## trigonal TiK2F6 in P-3m1
r2SCAN+U+rVV10 results
minimum energy separation to the next conduction band for states near the CBM: 0.00 eV
electron effective mass in the lightest direction: 23.41 m₀
electron effective mass in the heaviest direction: 42.35 m₀
magnitude of the exchange splitting of the conduction band edge: 0.00 eV
vertical energy gap from the conduction band edge to the next band up: 0.06 eV
smallest energy separation to the next band among states near the valence band maximum: 0.00 eV